DFT results

* MgIrAgAl (No. 216): MACE-MPA-0 (machine-learned potential) aggregate compressional wave velocity VP 4.420 km s⁻¹, isotropic aggregate VS 2.121 km s⁻¹, Debye temperature (elastic) 284.9 K
* K2TaBiO6 (No. 225): MACE-MPA-0 (machine-learned potential) aggregate compressional wave velocity VP 6.006 km s⁻¹, isotropic aggregate VS 3.631 km s⁻¹, Debye temperature (elastic) 491.9 K
* ordered PtSi0.5Ge1.5 (No. 6): DFT (PBEsol) aggregate compressional wave velocity VP 4.601 km s⁻¹, isotropic aggregate VS 2.403 km s⁻¹, Debye temperature (elastic) 311.3 K
* Ga2AsPS6Se2 (No. 1): DFT (PBEsol) aggregate compressional wave velocity VP 3.407 km s⁻¹, isotropic aggregate VS 2.026 km s⁻¹, Debye temperature (elastic) 233.2 K
* LaLu2Y3Bi6 (No. 12): DFT (PBEsol) aggregate compressional wave velocity VP 3.341 km s⁻¹, isotropic aggregate VS 1.883 km s⁻¹, Debye temperature (elastic) 199.2 K
* HfTaV (No. 74): DFT (PBEsol) aggregate compressional wave velocity VP 3.817 km s⁻¹, isotropic aggregate VS 1.286 km s⁻¹, Debye temperature (elastic) 167.6 K
* Ag7Si (No. 225): GFN1-xTB (tight binding) aggregate compressional wave velocity VP 3.974 km s⁻¹, isotropic aggregate VS 1.449 km s⁻¹, Debye temperature (elastic) 185.7 K
* Bi7SbO12 (No. 1): DFT (PBEsol) aggregate compressional wave velocity VP 2.651 km s⁻¹, isotropic aggregate VS 1.690 km s⁻¹, Debye temperature (elastic) 213.1 K
* BaPbSn2F8 (No. 44): DFT (PBEsol) aggregate compressional wave velocity VP 3.406 km s⁻¹, isotropic aggregate VS 1.743 km s⁻¹, Debye temperature (elastic) 222.3 K
* ordered Ga0.8Al0.2As0.4P0.6 (No. 44): DFT (PBEsol) aggregate compressional wave velocity VP 5.747 km s⁻¹, isotropic aggregate VS 3.325 km s⁻¹, Debye temperature (elastic) 397.4 K
* TaZr2W2Mo (No. 38): DFT (PBEsol) aggregate compressional wave velocity VP 4.430 km s⁻¹, isotropic aggregate VS 2.003 km s⁻¹, Debye temperature (elastic) 258.9 K
* NbMn4Cd (No. 216): MACE-MPA-0 (machine-learned potential) aggregate compressional wave velocity VP 5.231 km s⁻¹, isotropic aggregate VS 2.658 km s⁻¹, Debye temperature (elastic) 372.3 K
* Ti5Pt3 (No. 229): PET-OMAD-S (machine-learned potential) aggregate compressional wave velocity VP 4.539 km s⁻¹, isotropic aggregate VS 2.043 km s⁻¹, Debye temperature (elastic) 276.0 K
* Mo6AgNi (Pm-3): DFT (PBEsol) aggregate compressional wave velocity VP 5.965 km s⁻¹, isotropic aggregate VS 2.887 km s⁻¹, Debye temperature (elastic) 393.3 K
* K3LaTb2S6 (No. 12): DFT (PBEsol) aggregate compressional wave velocity VP 4.411 km s⁻¹, isotropic aggregate VS 2.561 km s⁻¹, Debye temperature (elastic) 284.7 K
* ordered Ta3Al0.5Ga0.5 (No. 200): MACE-MPA-0 (machine-learned potential) aggregate compressional wave velocity VP 4.026 km s⁻¹, isotropic aggregate VS 2.285 km s⁻¹, Debye temperature (elastic) 294.0 K
* MgY3N (No. 221): HSE06 hybrid DFT aggregate compressional wave velocity VP 5.691 km s⁻¹, isotropic aggregate VS 3.337 km s⁻¹, Debye temperature (elastic) 385.9 K
* SnSi5 (No. 36): r2SCAN meta-GGA aggregate compressional wave velocity VP 6.611 km s⁻¹, isotropic aggregate VS 3.835 km s⁻¹, Debye temperature (elastic) 441.0 K
* ordered TiAsTe0.25Se0.75 (No. 5): DFT (PBEsol) (remark: doubtful: it relaxed to a cell whose proportions differ from the given one's by over 8%) aggregate compressional wave velocity VP 5.608 km s⁻¹, isotropic aggregate VS 3.383 km s⁻¹, Debye temperature (elastic) 425.5 K
* TaFe3Ni2 (No. 42): DFT (PBEsol) aggregate compressional wave velocity VP 5.260 km s⁻¹, isotropic aggregate VS 2.465 km s⁻¹, Debye temperature (elastic) 358.8 K
* Ta3VC4 (No. 221): DFT (PBEsol) aggregate compressional wave velocity VP 7.040 km s⁻¹, isotropic aggregate VS 4.160 km s⁻¹, Debye temperature (elastic) 626.4 K
* Hf2ZrTi3Al6 (C2/m): DFT (PBEsol) aggregate compressional wave velocity VP 5.801 km s⁻¹, isotropic aggregate VS 3.292 km s⁻¹, Debye temperature (elastic) 422.7 K
* Mo3Co (No. 223): EAM (force field) aggregate compressional wave velocity VP 5.937 km s⁻¹, isotropic aggregate VS 3.187 km s⁻¹, Debye temperature (elastic) 426.5 K
* ZrCo4Sn (No. 216): MACE-MPA-0 (machine-learned potential) aggregate compressional wave velocity VP 5.138 km s⁻¹, isotropic aggregate VS 2.464 km s⁻¹, Debye temperature (elastic) 345.0 K
* ordered CsSnTe2.5S0.5 (No. 1): r2SCAN meta-GGA aggregate compressional wave velocity VP 2.063 km s⁻¹, isotropic aggregate VS 1.117 km s⁻¹, Debye temperature (elastic) 106.5 K
* Mg2ZnCd3Se6 (No. 1): DFT (PBEsol) aggregate compressional wave velocity VP 3.894 km s⁻¹, isotropic aggregate VS 1.828 km s⁻¹, Debye temperature (elastic) 205.7 K
* CoRh2Pt (No. 119): DFT (PBEsol) aggregate compressional wave velocity VP 5.597 km s⁻¹, isotropic aggregate VS 3.094 km s⁻¹, Debye temperature (elastic) 433.9 K
* Ge3P4 (No. 215): DFT (PBEsol) aggregate compressional wave velocity VP 5.355 km s⁻¹, isotropic aggregate VS 3.248 km s⁻¹, Debye temperature (elastic) 395.6 K
* CsTlCuAgBr3Cl (P1): DFT (PBEsol) aggregate compressional wave velocity VP 1.673 km s⁻¹, isotropic aggregate VS 0.824 km s⁻¹, Debye temperature (elastic) 85.61 K
* ordered InAs0.25P0.25Sb0.5 (No. 8): DFT (PBEsol) aggregate compressional wave velocity VP 3.864 km s⁻¹, isotropic aggregate VS 2.082 km s⁻¹, Debye temperature (elastic) 221.5 K
* AlB3P2As2 (No. 35): HSE06 hybrid DFT aggregate compressional wave velocity VP 8.303 km s⁻¹, isotropic aggregate VS 5.134 km s⁻¹, Debye temperature (elastic) 687.3 K
* ordered ReSTe0.75Se0.25 (No. 160): DFT (PBEsol) aggregate compressional wave velocity VP 4.033 km s⁻¹, isotropic aggregate VS 2.282 km s⁻¹, Debye temperature (elastic) 276.6 K